DFT results

When monoclinic Ba<sub>2</sub>Cu<sub>2</sub>PBiO (space group Cm) is calculated with r2SCAN, the ΔE<sub>f</sub> is -1.06 eV per atom.
We ran N12 on monoclinic MnFe<sub>3</sub>PtNi<sub>3</sub> (space group Cm) (remark: not the ground state; doubtful: it includes the strain energy of another functional's geometry) and found that its ΔE<sub>f</sub> is 0.02 eV per atom.
When cubic Sr<sub>2</sub>ScCuO<sub>6</sub> (space group Fm-3m) is calculated with vdW-DF (remark: doubtful: it includes the strain energy of another functional's geometry), the ΔE<sub>f</sub> is -2.31 eV per atom.
When Cu2CdGeTe4 (space group I-4) is calculated with HSE06 (remark: doubtful: it includes the strain energy of another functional's geometry), the ΔE<sub>f</sub> is -0.29 eV per atom.
We ran LDA on monoclinic C<sub>7</sub>H<sub>6</sub>Bi<sub>2</sub> (space group P2<sub>1</sub>) (remark: doubtful: it includes the strain energy of another functional's geometry) and found that its ΔE<sub>f</sub> is 0.25 eV per atom.
When orthorhombic cadmium tin diphosphide (CdSnP<sub>2</sub>) (space group Amm2) is calculated with HSE06 (remark: doubtful: it includes the strain energy of another functional's geometry), the ΔE<sub>f</sub> is -0.06 eV per atom. Experimentally, CdSnP2 (I-42d) has a formation enthalpy of -89.8 kJ/mol.
We ran r2SCAN on Al4SnSiSe2 (space group I-4) and found that its ΔE<sub>f</sub> is -0.32 eV per atom.
When orthorhombic La<sub>3</sub>Cd<sub>2</sub>Sn<sub>2</sub> (space group Immm) is calculated with MACE-MPA-0 (machine-learned potential), the ΔE<sub>f</sub> is -0.58 eV per atom.